{"formula": "GaAl5As4Sb2", "sg": "#3", "xc": "GGA-PBEsol", "bulk modulus K [GPa]": 64}
{"formula": "ZrTi2N3", "sg": "I4/mmm", "case": "neutral N vacancy (next to 2 Ti and 4 Zr), 30-atom cell, from the pure elements", "xc": "GGA-PBEsol", "defect formation enthalpy ΔH_f [eV]": 3.16}
{"formula": "monoclinic InVO4", "sg": "C2/m", "case": "Te substituting for In (site 1 of 2), 12.5% Te", "xc": "r2SCAN+rVV10", "total spin magnetic moment of the cell [Bohr magnetons]": 1, "largest single-site spin moment (m_max) [Bohr magnetons]": 0.149}
{"formula": "Sc4Al3N7", "sg": "Cm", "case": "neutral Al vacancy (site 3 of 3), 42-atom cell, from the pure elements", "xc": "r2SCAN+rVV10", "defect formation enthalpy ΔH_f [eV]": 7.94}
{"formula": "Sc5Sb4S", "sg": "#139", "case": "(110) surface plane, 5.7 Å slab", "xc": "r²SCAN", "work function Φ [eV]": 3.95}
{"formula": "ScNbC2", "sg": "#194", "xc": "HSE", "remark": "doubtful: it includes the strain energy of another functional's geometry", "ΔH_f [eV atom⁻¹]": -0.63}
{"formula": "ZrNi4In", "sg": "#216", "case": "Ga replacing In, sublattice concentration 1/4", "xc": "mBEEF", "density of states within about 0.4 eV of the Fermi energy [states/eV per atom]": 0.779}
{"formula": "Ba2SnTiO6", "sg": "#225", "case": "P replacing O, x_P = 4.17%", "xc": "LAK", "total spin magnetic moment of the cell [Bohr magnetons]": 1, "largest single-site spin moment (m_max) [Bohr magnetons]": 0.347}